Relaxed structures from a DFT study of K on Al's site in InAl3As4 (P-43m)

They can include metastable forms and reference structures, such as a clean host or a free molecule. Learned potentials proposed many of the starting structures, and made any amorphous part.

A periodic cell (Al35As48In12K, charge -2), relaxed in r2SCAN:
96
Lattice="5.7807 11.5614 5.7807 5.7807 5.7807 -11.5614 -5.7807 11.5614 -5.7807" pbc="T T T"
As 4.255 13.066 -13.077
As 1.491 15.865 -13.089
As 2.185 22.262 -12.434
Al 2.87 14.461 -11.599
In -0.105 17.357 -11.622
In 5.747 23.126 -11.571
Al 2.892 8.686 -11.543
In 5.69 11.505 -11.541
Al 3.005 20.241 -11.478
As 4.192 10.041 -10.077
As 1.499 13.095 -10.089
As 4.282 15.819 -10.083
As 1.494 18.823 -10.107
As -1.508 15.815 -10.05
As 4.395 21.58 -9.955
Al 2.855 11.523 -8.763
Al -2.843 11.557 -8.688
Al 5.786 14.417 -8.693
Al 0.03 14.462 -8.712
Al 2.888 17.325 -8.712
Al 0.003 20.21 -8.709
Al 2.895 23.106 -8.702
Al 5.78 26.02 -8.684
Al 5.857 20.197 -8.616
K 6.216 8.932 -8.218
As -1.436 13.072 -7.36
As 4.069 7.189 -7.274
As 1.496 10.038 -7.3
As 4.245 13.036 -7.337
As 1.521 15.833 -7.301
As 7.285 15.798 -7.294
As 4.281 18.814 -7.315
As 10.045 18.826 -7.281
As 1.505 21.599 -7.312
As 7.308 21.606 -7.276
As 4.262 24.628 -7.305
In -0.005 5.788 -5.75
Al 2.821 8.57 -5.789
In -0.012 11.539 -5.808
In -5.75 11.555 -5.777
Al -2.852 14.369 -5.832
Al 2.891 14.418 -5.806
Al 8.686 14.412 -5.785
In 0.003 17.326 -5.793
In 5.775 17.31 -5.786
Al 2.914 20.212 -5.817
In 5.791 23.129 -5.806
Al 2.882 25.996 -5.773
In 5.755 11.614 -5.745
As -4.111 12.941 -4.409
As -1.443 9.985 -4.286
As 4.254 10.006 -4.327
As 1.502 13.044 -4.291
As -1.512 15.817 -4.304
As 4.263 15.801 -4.286
As 10.043 15.83 -4.288
As 1.543 18.827 -4.311
As 7.277 18.81 -4.287
As 4.293 21.6 -4.31
As 1.482 7.255 -4.204
As 7.254 13.12 -4.209
Al -2.856 11.507 -2.981
Al 2.876 5.729 -2.875
Al 0.002 8.632 -2.859
Al 2.881 11.51 -2.921
Al -0.007 14.438 -2.905
Al 2.891 17.308 -2.899
Al 8.598 17.264 -2.858
Al -2.781 17.42 -2.894
Al 5.789 20.207 -2.906
Al 0.118 20.287 -2.931
Al 5.74 14.444 -2.839
As -1.38 18.962 -1.564
As 1.492 4.25 -1.479
As 4.276 7.27 -1.529
As 1.51 10.036 -1.499
As 4.228 13.03 -1.517
As -1.524 13.05 -1.537
As 1.491 15.822 -1.504
As 7.217 15.79 -1.46
As 4.272 18.823 -1.523
As 1.567 21.634 -1.522
Al 2.894 8.642 -0.005
In -0.003 11.566 -0.019
In 5.784 11.555 -0.024
Al 2.876 14.428 0.005
Al 2.906 20.214 -0.008
As 1.503 7.247 1.478
As 4.303 10.033 1.481
As 1.528 13.025 1.517
As 7.287 13.044 1.509
As 4.267 15.813 1.506
As 1.506 18.84 1.495
Al 2.918 11.515 2.894
Al 5.778 14.428 2.906
Al 2.884 17.329 2.885

A periodic cell (Al35As48In12K, atomic moments summing to 1 μB), relaxed in r2SCAN:
96
Lattice="5.7807 11.5614 5.7807 5.7807 5.7807 -11.5614 -5.7807 11.5614 -5.7807" pbc="T T T"
Al 0.003 14.464 -14.45
Al 2.901 23.118 -14.406
As 1.505 15.88 -13.083
As 4.255 13.055 -13.046
In 0.013 11.578 -11.576
Al 2.9 14.47 -11.568
Al 2.91 20.314 -11.584
In 5.775 23.139 -11.564
Al 2.871 8.758 -11.547
In 5.724 11.542 -11.489
In 0.033 17.304 -11.454
As 1.516 13.095 -10.085
As 4.289 15.844 -10.063
As 1.541 18.888 -10.058
As 4.216 10.055 -10.038
As 7.297 13.052 -10.042
As -1.53 15.798 -10.012
As 4.301 21.626 -10.039
As 7.287 24.64 -10.049
K 5.755 7.844 -8.702
Al 0.001 8.666 -8.668
Al 2.895 11.567 -8.729
Al 5.789 14.441 -8.675
Al 0.055 14.457 -8.701
Al 2.903 17.343 -8.68
Al 5.781 20.228 -8.679
Al 2.892 23.127 -8.681
Al 8.662 23.121 -8.663
As -1.43 13.057 -7.366
As 7.345 10.037 -7.326
As 1.504 10.072 -7.306
As 4.28 13.053 -7.31
As 1.529 15.836 -7.296
As 7.288 15.84 -7.286
As 4.273 18.852 -7.298
As 10.029 18.889 -7.286
As 1.507 21.626 -7.29
As 7.257 21.618 -7.316
As 4.272 24.645 -7.296
As 3.753 6.874 -6.815
In 5.848 11.528 -5.865
Al -2.749 14.53 -5.905
In 0.023 11.571 -5.789
Al 2.912 14.432 -5.801
Al 8.672 14.458 -5.779
In 0.021 17.344 -5.801
In 5.778 17.346 -5.788
Al 2.897 20.235 -5.793
Al 2.881 25.995 -5.779
Al 2.763 8.752 -5.659
As -3.749 12.654 -4.753
As -1.409 9.975 -4.303
As 4.308 10.083 -4.291
As 1.523 13.068 -4.278
As 7.282 13.061 -4.287
As 4.274 15.828 -4.291
As -1.477 15.86 -4.276
As 10.062 15.871 -4.264
As 1.528 18.837 -4.292
As 7.279 18.856 -4.283
As 4.297 21.615 -4.299
As 1.457 7.257 -4.205
Al 0.009 2.894 -2.885
Al 2.89 5.776 -2.86
Al 5.781 8.675 -2.893
Al -2.727 11.468 -2.883
Al 2.886 11.537 -2.897
Al 0.014 14.447 -2.903
Al 5.725 14.386 -2.915
Al 8.506 17.234 -2.899
Al 2.889 17.319 -2.897
Al 0.014 20.212 -2.926
Al 2.915 23.114 -2.919
Al 0 8.63 -2.821
As 1.544 21.57 -1.56
As 1.48 4.299 -1.487
As 4.279 7.296 -1.506
As 1.514 10.045 -1.493
As 4.237 13.043 -1.501
As -1.489 13.081 -1.504
As 7.18 15.745 -1.483
As 1.499 15.838 -1.499
As 4.27 18.837 -1.522
As -1.485 18.883 -1.512
Al 2.886 8.656 0.018
In 0.014 11.568 0
In 5.777 11.562 -0.003
Al 2.883 14.451 0.006
In 5.755 17.342 0.012
Al 2.903 20.209 0
As 4.281 10.055 1.504
As 1.515 13.064 1.512
As 7.285 13.058 1.513
As 4.266 15.832 1.516
Al 2.897 11.557 2.896
In 5.754 11.505 5.657

A periodic cell (Al17As24In6K, atomic moments summing to 1 μB), relaxed in r2SCAN:
48
Lattice="-5.7807 -5.7807 5.7807 -5.7807 5.7807 5.7807 -5.7807 0 -11.5614" pbc="T T T"
As -10.07 -1.642 -7.25
As -7.713 1.016 -6.889
In -5.67 -0.12 -5.767
Al -8.645 -3.004 -5.729
Al -8.796 2.844 -5.71
As -7.218 -1.586 -4.259
As -13.021 4.252 -4.284
As -10.006 -4.266 -4.192
As -10.115 1.443 -4.203
Al -8.502 0.056 -2.953
Al -2.844 -0.053 -2.902
Al -11.586 2.861 -2.851
K -11.883 -2.653 -2.335
As -9.987 4.229 -1.567
As -15.817 -1.514 -1.513
As -4.225 -1.533 -1.5
As -13.059 1.45 -1.51
As -7.164 1.535 -1.522
As -9.575 -1.202 -1.192
In -11.514 0.046 0.034
In -5.727 -0.026 -0.004
Al -8.61 2.88 -0.037
Al -8.497 -2.972 0.054
In -17.243 0.034 0.065
As -13.019 -1.572 1.425
As -9.996 -4.318 1.475
As -7.215 -1.498 1.549
As -9.99 1.531 1.514
As -4.244 1.481 1.508
As -7.232 4.257 1.474
Al -11.499 -2.895 2.814
Al -2.98 -0.161 2.85
Al -14.393 -0.028 2.801
Al -5.813 -2.943 2.929
Al -8.619 0.007 2.889
Al -11.51 2.855 2.935
Al -5.746 2.887 2.875
As -10.035 -1.527 4.186
As -7.274 -4.349 4.293
As -12.996 1.426 4.261
As -7.23 1.516 4.254
Al -8.704 -2.935 5.706
In -5.751 -0.044 5.744
In -11.476 -0.046 5.765
Al -8.62 2.865 5.786
As -7.536 -1.332 7.035
As -10.082 1.546 7.279
Al -8.721 0.026 8.624

A periodic cell (Al35As48In12K, atomic moments summing to 1.1 μB), relaxed in r2SCAN:
96
Lattice="5.7807 11.5614 5.7807 5.7807 5.7807 -11.5614 -5.7807 11.5614 -5.7807" pbc="T T T"
As 1.511 15.851 -13.112
As 4.235 13.039 -13.041
As 2.02 22.085 -12.685
Al 2.888 8.716 -11.553
Al 2.861 14.45 -11.578
In 5.699 11.488 -11.519
In 0.003 17.226 -11.508
Al 3.041 20.222 -11.485
As 1.472 13.097 -10.067
As 4.272 15.831 -10.089
As 1.496 18.86 -10.103
As 4.228 10.004 -10.039
As -1.556 15.782 -10.007
As 7.29 18.826 -10.046
As 4.357 21.641 -9.991
As 7.287 24.642 -10.047
Al 2.864 11.526 -8.782
Al -2.883 11.56 -8.674
Al -0.009 14.435 -8.659
Al 5.782 14.444 -8.696
Al 2.887 17.329 -8.708
Al 2.886 23.117 -8.665
Al 8.646 23.109 -8.667
Al 5.759 26.02 -8.68
Al 5.816 20.211 -8.64
K 5.734 8.66 -7.808
As 4.234 13.059 -7.355
As 1.478 10.055 -7.316
As -1.504 13.067 -7.302
As 1.5 15.846 -7.312
As 7.271 15.83 -7.299
As 4.252 18.841 -7.316
As 10.034 18.85 -7.277
As 1.49 21.613 -7.3
As 7.269 21.615 -7.28
As 4.254 24.641 -7.292
As 3.713 6.783 -6.872
In -0.021 11.551 -5.796
In 5.745 11.678 -5.757
Al -2.899 14.412 -5.782
Al 2.874 14.44 -5.817
Al 8.682 14.476 -5.797
In 5.754 17.333 -5.802
In 0.012 17.361 -5.803
Al 2.891 20.228 -5.797
In 5.771 23.133 -5.791
Al 2.708 8.672 -5.698
In -5.729 11.66 -5.736
As -1.489 10.027 -4.28
As 4.273 10.032 -4.338
As 1.495 13.062 -4.301
As -1.486 15.839 -4.315
As 4.247 15.822 -4.304
As 10.067 15.86 -4.302
As 7.254 18.843 -4.3
As 1.517 18.857 -4.285
As 4.268 21.618 -4.294
As 1.408 7.252 -4.19
As -4.223 13.119 -4.246
As 7.3 13.115 -4.241
Al -2.885 11.574 -2.979
Al 8.495 17.192 -2.968
Al -2.745 17.472 -2.98
Al 2.855 5.757 -2.86
Al 5.774 8.668 -2.911
Al 2.857 11.525 -2.929
Al 5.689 14.408 -2.891
Al 0.002 14.459 -2.905
Al 2.877 17.326 -2.903
Al 5.757 20.213 -2.902
Al 0.065 20.298 -2.904
Al -0.069 8.652 -2.835
As 1.481 4.262 -1.482
As 4.266 7.291 -1.533
As 1.491 10.039 -1.52
As 4.213 13.02 -1.52
As -1.502 13.06 -1.536
As 1.498 15.83 -1.507
As 7.16 15.752 -1.484
As 4.243 18.845 -1.52
As -1.424 18.94 -1.516
As 1.516 21.662 -1.484
Al 2.882 8.665 -0.015
In 0.006 11.565 -0.014
In 5.765 11.56 -0.01
Al 2.869 14.433 0.003
Al 8.631 14.427 0.002
In 5.721 17.339 0.01
In 0.017 17.363 -0.008
Al 2.881 20.24 -0.002
As 1.487 7.275 1.466
As 4.275 10.045 1.491
As 7.265 13.052 1.512
As 4.246 15.816 1.511
Al 2.907 11.546 2.897
Al 5.764 14.442 2.905

A periodic cell (Al17As24In6K, atomic moments summing to 1 μB), relaxed in r2SCAN:
48
Lattice="-5.7807 -5.7807 5.7807 -5.7807 5.7807 5.7807 -5.7807 0 -11.5614" pbc="T T T"
As -10.088 -1.647 -7.238
As -7.694 0.993 -6.787
In -11.433 0.058 -5.833
Al -8.626 -2.984 -5.71
In -5.59 -0.087 -5.717
Al -8.757 2.88 -5.648
As -7.24 -1.513 -4.257
As -13.012 4.29 -4.281
As -9.992 -4.272 -4.207
As -10.083 1.481 -4.145
K -12.325 -2.847 -2.873
Al -2.844 -0.015 -2.892
Al -8.602 -0.024 -2.807
Al -11.589 2.897 -2.836
As -9.971 4.257 -1.553
As -7.248 -4.279 -1.51
As -15.777 -1.533 -1.528
As -9.961 -1.535 -1.53
As -4.234 -1.506 -1.514
As -13.029 1.479 -1.474
As -7.199 1.521 -1.501
In -11.412 -0.042 -0.052
Al -8.612 -2.832 -0.03
In -5.72 -0.006 0
Al -8.614 2.887 -0.017
In -17.193 0.032 0.052
As -13.001 -1.515 1.442
As -9.962 -4.256 1.502
As -7.261 -1.457 1.514
As -10.028 1.543 1.489
As -4.209 1.508 1.533
As -7.236 4.29 1.479
Al -11.553 -2.908 2.818
Al -14.376 0.002 2.821
Al -5.867 -2.88 2.907
Al -2.971 -0.162 2.9
Al -8.647 0.048 2.862
Al -11.529 2.879 2.906
Al -5.75 2.915 2.862
As -10.091 -1.478 4.164
As -7.254 -4.324 4.309
As -7.246 1.545 4.253
Al -8.765 -2.915 5.638
In -11.526 0.014 5.75
Al -8.627 2.919 5.782
As -7.767 -1.002 6.785
As -10.122 1.61 7.265
Al -8.774 0.157 8.694

A periodic cell (Al35As48In12K, atomic moments summing to 1.1 μB), relaxed in r2SCAN:
96
Lattice="5.7807 11.5614 5.7807 5.7807 5.7807 -11.5614 -5.7807 11.5614 -5.7807" pbc="T T T"
Al -0.003 14.458 -14.445
Al 2.925 23.096 -14.38
As 4.237 13.091 -13.072
As 1.538 15.845 -13.099
Al 2.901 20.292 -11.592
In 5.779 23.134 -11.561
Al 2.884 14.477 -11.55
In 0.111 17.274 -11.476
As 3.801 10.548 -10.547
As 1.423 13.157 -10.066
As 4.287 15.843 -10.055
As 4.274 21.629 -10.057
As 7.326 13.071 -10.005
As -1.541 15.83 -10.025
As 7.291 18.837 -10.039
As 1.548 18.879 -10.039
Al 0.011 8.67 -8.668
K 5.027 8.658 -8.682
Al -2.878 11.548 -8.659
Al 5.777 14.451 -8.665
Al 2.897 17.332 -8.661
Al -0.002 20.222 -8.663
Al 5.736 20.214 -8.71
Al 2.881 23.12 -8.675
Al 2.78 11.698 -8.648
Al -0.039 14.489 -8.632
As 7.194 21.639 -7.364
As 1.539 10.039 -7.284
As 7.337 10.035 -7.317
As -1.492 13.059 -7.294
As 4.292 13.06 -7.271
As 1.508 15.84 -7.274
As 7.291 15.829 -7.277
As 4.271 18.843 -7.279
As 10.067 18.832 -7.274
As 1.505 21.616 -7.281
As 4.255 24.643 -7.295
As 3.809 6.789 -6.794
Al 8.556 20.215 -5.916
Al -2.882 8.675 -5.787
In 5.879 11.528 -5.82
In 0.021 11.57 -5.78
Al 2.898 14.446 -5.778
Al 8.685 14.449 -5.77
In 0.007 17.343 -5.764
In 5.793 17.34 -5.779
Al 2.894 20.231 -5.776
In 5.758 23.144 -5.786
In -5.685 11.602 -5.745
Al -2.858 14.391 -5.734
Al 2.789 8.678 -5.629
As -1.478 10.044 -4.295
As 4.307 10.066 -4.283
As 1.522 13.066 -4.264
As 7.281 13.081 -4.26
As -1.486 15.842 -4.268
As 4.274 15.84 -4.278
As 10.081 15.85 -4.289
As 1.52 18.849 -4.27
As 7.319 18.849 -4.256
As 4.289 21.615 -4.276
As 1.423 7.262 -4.174
As -4.211 13.082 -4.246
Al -0.005 2.887 -2.876
Al 2.881 5.773 -2.85
Al -0.04 8.699 -2.851
Al 2.882 11.528 -2.891
Al -2.857 11.581 -2.95
Al 0.002 14.447 -2.884
Al 5.717 14.394 -2.897
Al 8.56 17.184 -2.894
Al 2.891 17.333 -2.884
Al 0.022 20.241 -2.893
As 1.533 4.228 -1.48
As 4.276 7.287 -1.493
As 1.503 10.045 -1.485
As 4.235 13.035 -1.494
As -1.501 13.07 -1.505
As 7.179 15.747 -1.473
As 1.506 15.836 -1.497
As -1.478 18.884 -1.508
As 4.279 18.851 -1.515
As 1.511 21.612 -1.51
In 0.111 5.867 -0.062
Al 2.897 8.668 0.02
In 0.002 11.576 -0.004
In 5.785 11.564 0.004
Al 2.876 14.443 0.01
Al 8.655 14.434 0.015
In 5.757 17.346 0.015
As 4.287 10.058 1.507
As 7.287 13.057 1.529
As 4.265 15.826 1.516
As 1.506 18.865 1.503
Al 2.9 11.547 2.901
Al 2.876 17.343 2.877

A periodic cell (Al35As48In12K, charge -1, atomic moments summing to 0.5 μB), relaxed in r2SCAN:
96
Lattice="5.7807 11.5614 5.7807 5.7807 5.7807 -11.5614 -5.7807 11.5614 -5.7807" pbc="T T T"
Al -0.005 14.492 -14.456
Al 2.958 23.125 -14.373
As 1.496 15.883 -13.076
Al 2.864 14.506 -11.576
In -0.042 17.385 -11.581
In 5.766 23.145 -11.568
Al 2.924 20.264 -11.545
As 3.645 10.642 -10.645
As 1.405 13.191 -10.086
As 4.281 15.848 -10.065
As -1.548 15.877 -10.058
As 1.511 18.854 -10.068
As 7.308 13.053 -10.015
As 7.294 18.843 -10.045
As 4.285 21.638 -10.041
K 5.412 9.092 -9.035
Al 0.004 8.686 -8.685
Al -2.881 11.573 -8.68
Al 2.726 11.71 -8.651
Al 5.769 14.448 -8.677
Al -0.058 14.536 -8.678
Al 2.873 17.339 -8.686
Al 8.677 17.333 -8.658
Al 5.739 20.221 -8.711
Al 2.875 23.136 -8.677
As 7.188 21.653 -7.378
As 1.511 10.053 -7.284
As 4.285 13.049 -7.286
As -1.48 13.088 -7.338
As 1.504 15.844 -7.285
As 7.276 15.833 -7.285
As 4.257 18.845 -7.303
As 10.062 18.839 -7.267
As 1.491 21.623 -7.295
As 4.242 24.672 -7.308
As 4.113 7.2 -7.204
As 7.45 10.116 -7.205
Al 8.518 20.203 -5.917
Al 2.862 2.911 -5.774
In -0.005 5.804 -5.773
Al -2.883 8.689 -5.798
In 5.859 11.536 -5.79
In 0 11.586 -5.805
Al -2.846 14.384 -5.763
Al 2.888 14.438 -5.79
Al 8.684 14.473 -5.765
In 5.773 17.35 -5.785
In 0.004 17.35 -5.777
Al 2.891 20.241 -5.797
In 5.744 23.165 -5.805
Al 2.858 8.605 -5.747
In -5.699 11.592 -5.734
As -1.465 10.047 -4.309
As 4.278 10.051 -4.307
As -4.13 13.016 -4.292
As 1.509 13.067 -4.273
As 7.275 13.105 -4.258
As -1.489 15.847 -4.278
As 4.262 15.836 -4.29
As 10.053 15.877 -4.276
As 7.288 18.842 -4.269
As 1.522 18.858 -4.285
As 4.278 21.628 -4.295
As 1.461 7.287 -4.213
Al -0.017 2.899 -2.878
Al 2.861 5.779 -2.868
Al -0.006 8.702 -2.898
Al 5.773 8.668 -2.911
Al -2.845 11.544 -2.932
Al 2.889 11.531 -2.909
Al 5.735 14.434 -2.884
Al -0.002 14.452 -2.889
Al 2.891 17.342 -2.894
Al 0.039 20.267 -2.908
Al 8.631 17.302 -2.822
As -1.559 7.362 -1.564
As 1.509 4.243 -1.471
As 4.269 7.29 -1.508
As 1.51 10.051 -1.496
As -1.498 13.067 -1.504
As 4.232 13.055 -1.51
As 1.499 15.848 -1.504
As 7.206 15.798 -1.498
As -1.461 18.927 -1.516
As 4.274 18.861 -1.522
As 1.519 21.636 -1.527
In 0.045 5.909 -0.108
Al 2.889 8.66 0.01
In 0.01 11.575 -0.009
In 5.774 11.578 -0.008
Al 2.876 14.456 0.004
As 4.277 10.063 1.497
As 7.274 13.079 1.514
As 4.268 15.844 1.501
As 1.496 18.881 1.489
Al 2.869 17.359 2.854

A periodic cell (Al17As24In6K, charge -1, atomic moments summing to 0.5 μB), relaxed in r2SCAN with forces of up to 0.18 eV/Å left:
48
Lattice="-5.7807 -5.7807 5.7807 -5.7807 5.7807 5.7807 -5.7807 0 -11.5614" pbc="T T T"
As -7.645 1.176 -7.149
Al -8.691 -3.015 -5.787
In -5.851 -0.098 -5.837
Al -8.799 2.786 -5.816
In -11.553 5.77 -5.776
As -10.034 -4.338 -4.303
As -7.289 -1.595 -4.276
As -10.156 1.451 -4.271
Al -8.553 0.093 -3.001
Al -5.788 -2.907 -2.856
Al -2.918 -0.043 -2.945
Al -11.613 2.858 -2.904
K -11.394 -2.726 -2.132
As -7.295 -4.347 -1.551
As -13.101 1.45 -1.576
As -7.195 1.578 -1.573
As -10.065 4.246 -1.574
As -4.29 -1.52 -1.516
As -9.445 -0.971 -1.027
Al -8.671 2.89 -0.066
In -5.794 -0.002 -0.03
In -11.594 0.091 0.031
Al -8.519 -2.939 0.064
As -10.071 -4.326 1.403
As -13.057 -1.595 1.383
As -4.302 1.472 1.478
As -10.042 1.555 1.521
As -7.292 4.242 1.466
As -7.204 -1.522 1.568
Al -11.496 -2.868 2.79
Al -14.449 -0.06 2.754
Al -5.805 -2.999 2.933
Al -3.042 -0.159 2.853
Al -8.652 0.006 2.869
Al -5.791 2.856 2.867
As -10.044 -1.514 4.202
As -4.315 4.251 4.239
As -7.352 -4.353 4.262
As -4.35 -1.65 4.298
As -7.275 1.485 4.262
Al -8.7 -2.896 5.747
In -11.559 -0.052 5.737
In -5.865 -0.118 5.785
Al -8.683 2.855 5.755
As -7.369 -1.581 7.247
As -10.099 1.483 7.246
As -7.319 4.239 7.255
Al -8.708 -0.072 8.555

A periodic cell (Al17As24In6K, charge +1, atomic moments summing to 1.6 μB), relaxed in r2SCAN:
48
Lattice="-5.7807 -5.7807 5.7807 -5.7807 5.7807 5.7807 -5.7807 0 -11.5614" pbc="T T T"
As -10.095 -1.625 -7.24
As -7.713 1.017 -6.817
In -11.477 0.054 -5.845
In -11.466 -5.706 -5.69
Al -8.635 -2.941 -5.717
In -5.604 -0.063 -5.749
Al -8.802 2.882 -5.656
As -7.217 -1.516 -4.281
As -13.033 4.296 -4.275
As -9.98 -4.223 -4.175
As -10.122 1.48 -4.16
Al -2.849 -0.018 -2.886
Al -8.532 0.053 -2.915
Al -11.599 2.913 -2.84
K -12.206 -2.677 -2.664
As -9.981 4.26 -1.556
As -7.219 -4.306 -1.52
As -15.817 -1.498 -1.497
As -4.238 -1.509 -1.516
As -13.058 1.498 -1.492
As -7.196 1.538 -1.501
As -9.744 -1.367 -1.368
Al -8.529 -2.929 0.031
In -11.518 -0.004 -0.02
In -5.719 0 -0.006
Al -8.619 2.9 -0.023
As -9.979 -4.265 1.506
As -13.035 -1.535 1.452
As -7.247 -1.452 1.52
As -10.02 1.527 1.476
As -4.233 1.517 1.534
As -7.249 4.292 1.485
Al -11.539 -2.892 2.825
Al -14.385 0.006 2.842
Al -5.857 -2.89 2.916
Al -2.991 -0.143 2.881
Al -8.647 0.038 2.871
Al -11.521 2.876 2.901
Al -5.764 2.925 2.874
As -10.081 -1.48 4.178
As -7.264 1.553 4.249
As -7.268 -4.314 4.309
Al -8.769 -2.925 5.658
In -11.514 -0.006 5.767
Al -8.637 2.918 5.785
As -7.751 -1.052 6.836
As -10.124 1.607 7.266
Al -8.798 0.148 8.696

A periodic cell (Al17As24In6K, charge +1, atomic moments summing to 1.5 μB), relaxed in r2SCAN:
48
Lattice="-5.7807 -5.7807 5.7807 -5.7807 5.7807 5.7807 -5.7807 0 -11.5614" pbc="T T T"
As -7.654 1.192 -7.032
Al -8.562 -2.894 -5.893
In -5.756 -0.065 -5.757
Al -8.788 2.902 -5.746
As -9.624 -4.745 -4.723
As -7.285 -1.556 -4.256
As -10.103 1.458 -4.273
Al -2.887 -0.05 -2.889
Al -8.551 0.107 -2.94
Al -11.539 2.883 -2.913
K -11.115 -3.233 -2.657
As -13.027 1.466 -1.604
As -7.28 -4.312 -1.517
As -4.279 -1.527 -1.497
As -7.209 1.554 -1.5
As -10.039 4.26 -1.531
As -9.626 -1.13 -1.143
In -11.61 0.048 0.026
In -5.784 -0.03 -0.002
Al -8.659 2.887 -0.004
Al -8.539 -2.933 0.094
As -10.02 -4.322 1.482
As -12.974 -1.633 1.453
As -1.538 -1.535 1.528
As -10.042 1.513 1.513
As -4.302 1.483 1.488
As -7.28 4.247 1.51
As -7.236 -1.496 1.579
Al -11.462 -2.923 2.878
Al -5.799 -2.945 2.933
Al -14.301 -0.153 2.88
Al -3.044 -0.111 2.856
Al -8.661 0.01 2.909
Al -5.798 2.836 2.885
Al -11.54 2.865 2.914
As -4.305 4.252 4.236
As -7.354 -4.277 4.282
As -4.35 -1.57 4.338
As -10.046 -1.502 4.253
As -7.284 1.491 4.305
In -5.905 5.7 5.705
Al -8.702 -2.864 5.804
In -11.551 -0.044 5.788
Al -8.69 2.86 5.79
In -5.886 -0.083 5.851
As -7.371 -1.563 7.335
As -10.1 1.508 7.287
Al -8.711 -0.023 8.608

A periodic cell (Al17As24In6K, charge -2), relaxed in r2SCAN:
48
Lattice="-5.7807 -5.7807 5.7807 -5.7807 5.7807 5.7807 -5.7807 0 -11.5614" pbc="T T T"
Al -8.691 -0.088 -8.557
As -10.068 -1.62 -7.188
As -7.354 1.382 -7.232
In -5.796 -0.052 -5.801
Al -8.696 2.748 -5.795
Al -8.609 -3.032 -5.72
As -9.92 -4.396 -4.252
As -7.266 -1.548 -4.239
As -10.055 1.451 -4.198
As -13.057 4.261 -4.246
K -11.924 -2.444 -3.324
Al -5.787 2.824 -3.001
Al -2.868 -0.036 -2.876
Al -11.552 2.857 -2.874
Al -8.619 -0.047 -2.792
As -7.27 -4.319 -1.493
As -4.256 -1.531 -1.478
As -13.008 1.447 -1.506
As -7.225 1.514 -1.503
As -10.021 4.242 -1.514
As -9.892 -1.53 -1.414
Al -8.606 -2.896 0.046
In -11.468 -0.082 -0.007
In -5.779 -0.035 0.028
Al -8.657 2.865 -0.004
In -17.239 -0.043 0.056
As -13.055 -1.608 1.429
As -10.012 -4.352 1.477
As -4.248 1.442 1.534
As -10.066 1.521 1.528
As -7.261 4.295 1.454
As -7.296 -1.485 1.588
Al -14.373 -0.088 2.846
Al -5.759 2.917 2.816
Al -8.687 0.03 2.928
Al -11.564 2.872 2.928
Al -5.864 -2.86 2.989
As -10.137 -1.566 4.151
As -7.245 1.589 4.216
As -7.287 -4.342 4.345
As -4.258 4.216 4.251
Al -8.778 -2.921 5.709
In -5.755 0.055 5.734
In -11.48 0.003 5.761
Al -8.654 2.867 5.82
As -7.999 -0.85 6.613
As -10.164 1.618 7.352
Al -8.764 0.077 8.682

A periodic cell (Al17As24In6K, charge -1, net moment 1 μB), relaxed in HSE06:
48
Lattice="-5.7807 -5.7807 5.7807 -5.7807 5.7807 5.7807 -5.7807 0 -11.5614" pbc="T T T"
Al -8.696 -0.089 -8.576
As -10.034 4.226 -7.296
As -10.055 -1.627 -7.206
As -7.413 1.327 -7.162
In -11.462 0.075 -5.853
In -5.781 -0.046 -5.767
Al -8.683 2.775 -5.756
Al -8.606 -3.018 -5.708
As -9.939 -4.379 -4.262
As -7.262 -1.534 -4.23
As -10.054 1.47 -4.188
As -13.051 4.27 -4.249
K -11.944 -2.497 -3.177
Al -2.888 -0.027 -2.871
Al -11.564 2.87 -2.865
Al -5.787 -2.908 -2.849
Al -8.59 -0.006 -2.791
As -7.283 -4.305 -1.491
As -4.273 -1.52 -1.477
As -13.012 1.455 -1.498
As -7.206 1.545 -1.483
As -10.034 4.259 -1.509
As -9.86 -1.466 -1.398
Al -8.614 -2.88 0.045
In -11.46 -0.055 0.002
In -5.776 -0.018 0.029
Al -8.667 2.882 -0.005
In -17.245 -0.029 0.057
As -13.034 -1.568 1.447
As -10.018 -4.318 1.498
As -10.059 1.534 1.528
As -4.256 1.468 1.541
As -7.28 4.282 1.49
As -7.279 -1.48 1.575
Al -11.55 -2.917 2.813
Al -14.391 -0.067 2.849
Al -5.765 2.917 2.846
Al -8.669 0.043 2.9
Al -5.861 -2.867 2.975
As -10.113 -1.495 4.187
As -7.282 -4.339 4.332
As -7.265 1.571 4.255
Al -8.81 -2.951 5.669
In -11.556 -0.004 5.773
Al -8.661 2.905 5.82
As -7.879 -0.939 6.712
As -10.165 1.598 7.305
Al -8.815 0.131 8.722

A periodic cell (Al17As24In6K, charge -2), relaxed in HSE06:
48
Lattice="-5.7807 -5.7807 5.7807 -5.7807 5.7807 5.7807 -5.7807 0 -11.5614" pbc="T T T"
As -7.419 1.383 -7.309
As -10.068 -1.611 -7.206
Al -8.644 -3.033 -5.763
In -5.885 -0.051 -5.838
Al -8.736 2.742 -5.84
In -11.543 5.729 -5.767
As -9.995 -4.392 -4.324
As -10.117 1.444 -4.271
As -7.301 -1.566 -4.246
Al -2.912 -0.037 -2.905
Al -8.578 0.078 -2.897
Al -11.571 2.859 -2.906
Al -5.798 -2.864 -2.816
K -11.184 -2.44 -2.443
As -13.071 1.45 -1.587
As -7.172 1.62 -1.576
As -7.316 -4.331 -1.535
As -4.296 -1.489 -1.453
As -10.064 4.258 -1.534
As -9.337 -0.83 -0.813
In -5.862 0.003 0.014
In -11.597 0.058 0.049
Al -8.687 2.858 -0.042
Al -8.571 -2.918 0.074
As -10.058 -4.351 1.433
As -13.064 -1.618 1.406
As -4.294 1.46 1.495
As -7.306 4.25 1.473
As -7.202 -1.567 1.625
As -10.098 1.583 1.561
Al -11.476 -2.857 2.785
Al -14.435 -0.084 2.776
Al -8.656 0.025 2.845
Al -2.972 -0.088 2.937
Al -5.781 2.873 2.852
Al -5.775 -2.958 3.004
As -10.047 -1.485 4.194
As -7.282 1.521 4.247
As -4.292 4.229 4.238
As -7.333 -4.35 4.306
Al -8.737 -2.893 5.739
In -11.566 -0.031 5.747
In -5.873 -0.076 5.778
Al -8.682 2.864 5.787
As -7.438 -1.531 7.194
As -10.119 1.513 7.283
As -7.319 4.247 7.295
Al -8.723 -0.049 8.568
